Nb₃W₆TaMo₂ (space group Immm, #71) was studied in r2SCAN+SOC, where its formation energy equals -0.1 eV per atom.
Within DFT (PBEsol), In₅ScN₆ (space group Pmm2, #25) is found to have a formation energy of -0.3 eV per atom.